According to RPBE on r2SCAN geometries, Si_Ru substitutional defect in amorphous Ru37Ta37N26 (mean over sites) (remark: not checked against measurements; a learned potential made the glass; only 1 site gave a value; sites were chosen for an easy hop of the host's atom) has a binding energy to a neighboring Ru vacancy (positive = attractive) of 0.50 eV and a vacancy-hop activation energy relative to Ru self-diffusion (migration barrier difference minus binding energy) of -0.64 eV.

According to r²SCAN, interstitial O in non-crystalline In-Zn oxide of metal ratio In:Zn = 1:1 (at a site where it rests at charge 0 as a peroxide ion, with O bonded to Zn at 2.02 Å, In at 2.24 Å, and O bonded to In at 2.19 Å, In at 2.32 Å) (remark: a learned potential made the glass; not checked against measurements, and a related check on crystals missed; a single hole may be bound too weakly; one site in one model; includes a lasting rearrangement of the glass) has an E_CBM - E(0/-) of -0.09 eV, an E_CBM - E(-/2-) of 0.54 eV, an E(0/-) - E_VBM of 0.88 eV and an E(-/2-) - E_VBM of 0.24 eV.

According to LC-ωPBE-D3(BJ)/SMD//B3LYP-D4, H3O⁺-assisted cleavage of the Si–N bond by HF in water for the Si(OH)3-NHBH2 cluster model of SiBN (3 further explicit waters, etchant at 1 mol/L, its parts already together, associative path) (remark: this method missed its lab check; ωB97M-V's Si-N barriers are far below those from measured etch rates) has a Gibbs free energy of activation ΔG‡ at 25 °C for the greatest climb from the reactants or any previously reached minimum of 66.5 kJ mol⁻¹ and a log10 of the reaction rate per bond in 1/s from the Eyring equation at 25 °C with the preassociated etchant complex at 1 M of 1.1.

At the r²SCAN level, face-centered cubic Rh shows an a-axis lattice constant of 3.801 angstrom. In the lab, it shows a = 3.803 Å (fcc, 298 K).

At the ωB97M-V/SMD//B3LYP-D4 level, Si nitride Si-N bond cleavage by HF2⁻ (Si(NH2)3-NHSiF3 cluster, aqueous phase) (3 further explicit waters, etchant at 1 mol/L, associative path) (remark: this method missed its lab check; in ωB97M-V/SMD it lies below a neighboring minimum, so is no barrier from that side) shows a Gibbs energy of the third activated complex (breaking of the Si-N bond and transfer of H) minus that of the separated reactants at 25 °C of 41.2 kJ mol⁻¹.

According to PBE0-D3(BJ) on r2SCAN+rVV10 geometries, one H2 molecule in amorphous TiSi2O6 (at one cell's bottleneck, in a ring of 1 Ti, 7 Si and 8 O atoms, centred 1.78 Å from the nearest atom of the undisturbed glass, closest contact H to O 2.24 Å) (remark: not checked against measurements; a learned potential made the glass) has a permeation barrier (highest point on the lowest-barrier path through the glass, relative to the free gas) of 0.32 eV and an overall diffusion barrier along the optimal minimum-energy path (MEP) through the glass, referenced to the lowest-energy site of 0.49 eV.

At the PBE0-D3(BJ)//ωB97X-D3(BJ) level, the gas-phase dissociative ionization e⁻ + Bi(OtBu) → Bi + OtBu⁺ (rearranged) + 2 e⁻ (remark: not checked against measurements) shows an E_th (thermochemical, 0 K) of 8.15 eV.

At the scalar-relativistic PBE0 level, an isolated neutral He–Zr atom pair (lowest electronic state found, relative to the separate atoms) (remark: not checked against measurements) shows a pair interaction energy at an interatomic distance of 2.2 Å of 0.086 eV and a pair interaction energy at an interatomic distance of 2.4 Å of 0.061 eV.

According to ωB97M-V//ωB97X-D3(BJ), dissociative electron ionisation of an isolated RhHCl molecule into RhCl⁺, atomic hydrogen and 2 outgoing electrons (remark: not checked against measurements) has an E_th (thermochemical, 0 K) of 11.48 eV.

According to r²SCAN, migration of the O interstitial in TiAl in P4/mmm (remark: not checked against measurements; run without spin, though r2SCAN would give the crystal moments; a lower path may have been missed; reaching this path from the most stable site may cost more) has an activation energy for migration in the (001) plane neglecting zero-point energy of 1.33 eV and a ZPE-corrected diffusion barrier in the (001) plane of 1.29 eV.

According to r2SCAN with a full core hole, an O atom (neighbours In at 2.08 Å (which has 4 O), In at 2.10 Å (5 O), In at 2.23 Å (5 O), In at 2.56 Å (6 O)) in low-density a-InGaZnO4 (ρ = 4.75 g/cm³) (defect-free, quenched sample 1, 1 eV broadening, energy scale calibrated to ZnO's measured peak) (remark: not checked against measurements; a learned potential made the glass) has an O K-edge absorption intensity at the top of peak 1 of 4 (as a cross section) of 1.30 Mb, a σ_abs at O K-edge peak 2 of 4 of 0.56 Mb, an O K-edge XAS peak height (absolute cross section, 3rd of 4 peaks) of 0.59 Mb and an oxygen K-edge X-ray absorption cross section at peak 4 of 4 of 0.41 Mb.

According to RPBE + Boltzmann transport, LiPtGa2 in Fm-3m (remark: the same calculation in r2SCAN missed its lab check) has a λ_mfp at 295 K, from ρλ/ρ_e-ph of 10.3 nm and a current-weighted electron mean free path at 295 K of 10.8 nm.